{"compound": "hydrogenated amorphous silicon carbonitride (SiCN:H) with 39% H (modelled as Si36N22C28H54)", "system": "reaction Si-CH3 + H2O → Si-OH + CH4 of one molecule with one Si-CH3 bond, at one 1.87 Å bond picked for a low transition state, with the attacked Si bonded to 2 N and 2 C, and the leaving C to 3 H and 1 Si at angles of 109°, 110° and 114° to the bond", "method": "PBE0-D3(BJ) on r²SCAN+rVV10 geometries", "remark": "the glass is a bond-switching model", "computed zone-centre energy gap of the cell prior to the molecule's arrival [eV]": 5.39, "computed Γ-point band gap of the supercell in the pre-reaction complex [eV]": 5.36, "computed electronic gap of the cell at k = 0 in the transition state (TS) [eV]": 5.40, "computed Γ-point band gap of the product supercell [eV]": 5.40}
{"compound": "formation of cyclo[CCCH(O)CCHCH]* and C2* from cyclo[C(CC)CCH(O)CCHCH]* on the Mo(111) facet", "method": "optB88-vdW//rev-vdW-DF2", "remark": "the same calculation in rev-vdW-DF2 missed its lab check; the saddle has no imaginary mode on a rigid slab; the barrier may be too low, as DFT didn't follow the whole path", "forward activation barrier from the adsorbed reactant [eV]": 0.93}
{"compound": "C54-Si₂Ti", "system": "diffusion of silicon-site arsenic via silicon vacancies, path: the lowest for long-range travel along one line", "method": "PBEsol", "remark": "a rival form or path lies close; not checked against measurements", "migration barrier at a hydrostatic volumetric strain of -1.5% [eV]": 0.956, "migration barrier at a hydrostatic volumetric strain of +1.5% [eV]": 0.851, "diffusion barrier at -2% equibiaxial strain in the (001) plane [eV]": 1.038, "diffusion barrier at +2% equibiaxial strain in the (001) plane [eV]": 0.782, "migration barrier E_m, uniaxially stressed along [100] to -1% strain [eV]": 0.922, "migration barrier E_m, uniaxially stressed along [100] to +1% strain [eV]": 0.880}
{"compound": "near-interface oxygen vacancy at SiO₂/4H-SiC(11̄00)", "system": "d = 0.3 Å from interface 2 into a-SiO₂, local coordination 2 × Si", "method": "HSE06", "remark": "one site in one model; this method missed its lab check", "+2/0 CTL referenced to the 4H-SiC VBM [eV]": 0.22, "energy of the 4H-SiC CBM above the +2/0 transition level [eV]": 2.91, "(+2/0) charge transition level above the a-SiO₂ VBM [eV]": 2.71, "energy from the +2/0 transition level up to the amorphous SiO₂ CBM [eV]": 4.76}
{"compound": "F⁺ fragment ion production via e⁻ + WF₂ → WF + F⁺ + 2e⁻ in the gas phase", "method": "r²SCAN-D4//ωB97X-D3(BJ)", "remark": "not checked against measurements; a ground state's spin is unsure", "thermochemical onset at 0 K [eV]": 23.55}
{"compound": "amorphous In-Zn oxide (In:Zn = 1:3)", "system": "O atom (neighbours Zn at 2.03 Å (which has 4 O), In at 2.11 Å (5 O), Zn at 2.12 Å (4 O), Zn at 2.18 Å (5 O); 2.48 Å from the defect) at interstitial H (charge 0; as H on metal; nearest metals Zn at 1.9 Å, Zn at 2.2 Å, Zn at 2.7 Å, Zn at 2.7 Å and Zn at 2.9 Å)", "method": "r2SCAN", "remark": "a learned potential made the glass; this form is never the stable one in HSE06", "atomic s spin population ρ_s in the PAW sphere [electrons]": 0.003, "p spin population ρ_p inside the atom's PAW sphere [electrons]": 0.062}
{"compound": "the gas-phase reaction CHCCHCHCCH → CHCCHCHCC + H", "method": "r²SCAN-D4//PBE0-D3(BJ)", "remark": "not checked against measurements", "enthalpy change for the reaction at 298 K [kJ/mol]": 509.5}
{"compound": "a-SiO₂ with an OH site density of 4.1 sites/nm²", "system": "bis(ethylcyclopentadienyl)ruthenium adsorbed on a full inhibitor layer of bis(dimethylamino)dimethylsilane (bound by SiMe2(NMe2)2 + H* → SiC4H12N* + C2H7N; 2.1 per nm²), simulation cell cross-section 1.45 nm²", "method": "optB88-vdW//r²SCAN+rVV10", "remark": "not checked against measurements; one patch of a glass that a learned potential made; the slab has a lower form", "molecular adsorption energy (negative if bound) [eV]": -1.10}